Simulation summary

compound & system & method & remark & energy barrier for moving the defect-free domain wall over the same wall area [eV] \\
\hline
Al in place of Zr paired with a vacancy of O at the 180° domain wall on (100) in polar orthorhombic (Pca21) ZrO2 & with the tetragonal pattern reversed and the polar layers in register, charge +1, defect at (0, 0, 0) and (0.25, -0.25, -0.25) of the non-polar parent's cell, 3-fold O site, one defect per 51 Å² of wall, wall moving with oxygen crossing the cation plane & r²SCAN on r²SCAN+rVV10 geometries & not checked against measurements & 0.071 \\